Calculated properties

formula  space group  theory  incompressibility [GPa]
triclinic Na2Cd3GeTe3Se3  P1  r²SCAN  27
orthorhombic lanthanum copper oxide LaCuO3  Pnma  r2SCAN+U  93
tetragonal terbium molybdenum nitride TbMoN3  I4_1  r²SCAN  155
rhombohedral BiNF  R3m  r2SCAN+rVV10  114
orthorhombic HfTaCP  Pnnm  GGA-PBEsol  228
rhombohedral BaCaPCl  R3m  r²SCAN  33
monoclinic sodium bismuth sulfide NaBi3S5  C2/m  r2SCAN+rVV10  39
hexagonal sodium niobium telluride NaNbTe2  P6_3/mmc  r²SCAN  50